Computed values

We ran BEEF-vdW on Mo2Ta3NbAl2C6 (Pm) (remark: doubtful: it includes the strain energy of another functional's geometry) and found that its mixing energy relative to MoNb2AlC3 and MoTa2AlC3 in the R3m structure is -5.384 meV/atom.